Computed values

Compound	System	Theory	Remark	Log10 of the rate of crossing the barrier in s⁻¹ (from the gas at 1 Torr, per free site, 100 °C)	Log10 of the rate of crossing the barrier in s⁻¹ (from the gas at 1 Torr, per free site, 200 °C)	Log10 of the rate of crossing the barrier in s⁻¹ (from the gas at 1 Torr, per free site, 300 °C)	Log10 of the rate of crossing the barrier in s⁻¹ (from the gas at 1 Torr, per free site, 400 °C)	Log10 of the rate constant of crossing the barrier in s⁻¹ (from the adsorbed state, 100 °C)	Log10 of the rate constant of crossing the barrier in s⁻¹ (from the adsorbed state, 200 °C)
hydroxylated α-cristobalite SiO₂(101) with 4.9 single silanols per nm²	reaction O-GeH3* + O3 → O-GeH2(OOOH)* (oxidant's insertion; following O-H* + Ge2H6 → O-GeH3* + GeH4; the grafted Ge is bonded to one O of the surface; GeH3 = germyl), in-plane supercell area 1.63 nm²	transition-state theory on rev-vdW-DF2//r2SCAN+rVV10	not checked against measurements; one determinant describes ozone poorly	3.5	3.1	2.9	2.7	10.4	10.6